First-principles data

| formula | symmetry | method | electron density of states mass [m_e] | effective density of conduction states at 300 K [per cm³] | distance to the next conduction band of its spin [eV] | distance to the conduction bottom of the other spin [eV] | hole mass [m_e] | hole density of states mass [m_e] |
|---|---|---|---|---|---|---|---|---|
| LaMoO₄ | I4₁/a | r²SCAN+U | 2.9 | 1.2e+20 | 0.00 | 0.45 | 4.3 | 5.8 |